Calculated properties

According to PBEsol+DMFT, a (110) slab of yttrium copper oxide (Y₂CuO₄) (space group No. 64) (4.9 Å thick film) has a largest local d moment surviving at long times in the paramagnet of 0.821 μB and an instantaneous d-shell moment (maximum over sites) of 0.939 μB. According to PBEsol+DMFT, Pb_Ga in manganese iron gallium carbide (Mn₂Fe₄Ga₂C) (space group No. 123) (12.5% Pb substitution) has a largest local d moment surviving at long times in the paramagnet of 2.343 μB and an instantaneous d-shell moment (maximum over sites) of 2.875 μB. At the PBEsol+DMFT level, Bi_La (q = 0) (site 2 of 2) in lanthanum bismuth iron oxide (La₂BiFeO₆) (space group No. 146) (supercell size: 30 atoms) shows a largest local d moment surviving at long times in the paramagnet of 4.751 μB and an instantaneous d-shell moment (maximum over sites) of 4.775 μB. According to PBEsol+DMFT, a (110) slab of CrMn₂Ga intermetallic (space group No. 123) (6.0 Å thick film) has a largest local d moment surviving at long times in the paramagnet of 4.554 μB and an instantaneous d-shell moment (maximum over sites) of 4.611 μB. At the PBEsol+DMFT level, manganese cobalt sulfide (Mn₂CoS₆) (space group No. 12) shows a largest local d moment surviving at long times in the paramagnet of 3.121 μB and an instantaneous d-shell moment (maximum over sites) of 3.369 μB. According to PBEsol+DMFT, 3R-CuAlO₂ has a largest local d moment surviving at long times in the paramagnet of 0.002 μB and an instantaneous d-shell moment (maximum over sites) of 0.365 μB. At the PBEsol+DMFT level, a sheet of Zr3VTe8 (space group R-3m) (1 layer) shows a largest local d moment surviving at long times in the paramagnet of 2.041 μB and an instantaneous d-shell moment (maximum over sites) of 2.546 μB. At the PBEsol+DMFT level, a neutral Sr vacancy in Sr2NiH5 (space group I4mm) (32-atom cell) shows a largest local d moment surviving at long times in the paramagnet of 0.124 μB and an instantaneous d-shell moment (maximum over sites) of 0.946 μB. According to PBEsol+DMFT, scandium aluminum titanium oxide (ScAlTiO₅) (space group No. 36) has a largest local d moment surviving at long times in the paramagnet of 0.000 μB and an instantaneous d-shell moment (maximum over sites) of 1.171 μB. At the PBEsol+DMFT level, Va_Co (q = 0) in ZrCoCu₄ intermetallic (space group No. 216) (supercell size: 24 atoms) shows a largest local d moment surviving at long times in the paramagnet of 0.789 μB and an instantaneous d-shell moment (maximum over sites) of 1.573 μB. At the PBEsol+DMFT level, CrNbCN (space group No. 160) shows a largest local d moment surviving at long times in the paramagnet of 1.394 μB, an instantaneous d-shell moment (maximum over sites) of 2.267 μB and a mass enhancement m*/m of 3.131. At the PBEsol+DMFT level, a neutral Br vacancy in Rb2NaRhBr6 (space group P-3m1) (30-atom cell) shows a largest local d moment surviving at long times in the paramagnet of 0.888 μB and an instantaneous d-shell moment (maximum over sites) of 1.253 μB. At the PBEsol+DMFT level, FeRhNi₂ intermetallic (space group No. 139) shows a largest local d moment surviving at long times in the paramagnet of 2.444 μB and an instantaneous d-shell moment (maximum over sites) of 2.720 μB. At the PBEsol+DMFT level, Ir₃Rh₅Co₈ intermetallic (space group No. 156) shows a largest local d moment surviving at long times in the paramagnet of 1.021 μB and an instantaneous d-shell moment (maximum over sites) of 1.736 μB. According to PBEsol+DMFT, Nb4W3C3N4 (space group P3m1) has a largest local d moment surviving at long times in the paramagnet of 0.069 μB and an instantaneous d-shell moment (maximum over sites) of 1.656 μB. At the PBEsol+DMFT level, the (11-20) surface of Ir2CoAl (space group P3m1) (5.4 Å film) shows a largest local d moment surviving at long times in the paramagnet of 0.990 μB, an instantaneous d-shell moment (maximum over sites) of 1.641 μB and a mass enhancement m*/m of 1.756.